Calculated properties

formula	symmetry	system	functional	strain-induced change in total energy [meV/atom]	mean biaxial stress (tension positive) [GPa]
RbCdInI4Br2	C2	+0.75% biaxial strain in the (001) plane	PET-MAD-S 1.6 (machine-learned potential)	0.392	0.199